Calculated properties

La₄Ag₃Au (P4/mmm) was studied in r2SCAN meta-GGA, where its colour parameter L* equals 80, its a* equals -10, its colour coordinate b* equals 10 and its C*_ab equals 14.

Within r2SCAN meta-GGA, Ag₂SeS₃ (Cc) is found to have a m_e* of 0.63 m0.

Within r²SCAN+rVV10, CH₃NdO₇S (P4₃) is found to have a m_e* of 6.60 m0.

Zr₆AlTe₂ (P-62m) was studied in r2SCAN meta-GGA, where its density of states at the Fermi energy including spin-orbit interaction equals 0.75 per eV per atom.

Rb₂SnTe₂S (P-1) was studied in r²SCAN+rVV10, where its average Bader volume of Rb equals 30.8 Å3, its average Bader volume of Sn equals 22.9 Å3, its average Bader volume of Te equals 57.5 Å3 and its average Bader volume of S equals 38.6 Å3.

TiCo₃B₂ (P6/mmm) was studied in r2SCAN meta-GGA, where its shear elastic modulus equals 150 GPa, its modulus of elasticity in tension equals 378 GPa, its Poisson ratio equals 0.26, its crystal density equals 7.10 g/cc, its modulus of hydrostatic compression equals 260 GPa and its A_U equals 0.46.

P₂Se (Pm) was studied in r²SCAN+rVV10, where its energy offset between the first and second valence bands equals 0.71 eV.

Within r2SCAN meta-GGA, Nb4Ir5In (P4/mmm) is found to have a formation energy per atom of -0.5 eV atom⁻¹.

Within r2SCAN meta-GGA, W2MnB2 (P4/mbm) is found to have a bulk modulus B of 314 GPa.

C₉H₁₄CdKN₃O₁₀ (P-1) was studied in r²SCAN+rVV10, where its number of 3p electrons per potassium atom in filled states equals 6.0, its band center ε_3p − E_VBM of occupied K states equals -10.60 eV, its number of 4d electrons per cadmium atom in filled states equals 10, its band center ε_4d − E_VBM of occupied Cd states equals -5.94 eV, its number of 2p electrons per carbon atom in filled states equals 2.3 and its band center ε_2p − E_VBM of occupied C states equals -5.19 eV.

SrPdZn2Si (Imm2) was studied in r2SCAN meta-GGA, where its interband contribution to ε_2 at 0.5 eV equals 12, its interband contribution to ε_2 at 0.75 eV equals 27, its interband contribution to ε_2 at 1 eV equals 24, its interband contribution to ε_2 at 1.25 eV equals 21, its interband contribution to ε_2 at 1.5 eV equals 25 and its interband contribution to ε_2 at 2 eV equals 16.

Within r2SCAN meta-GGA, Cu₄Au₃Ga₂ (C2/m) is found to have a number of 4p electrons per gallium atom in filled states of 2.7 and a gallium 4p band centre (filled states only, Fermi level at zero) of -4.34 eV.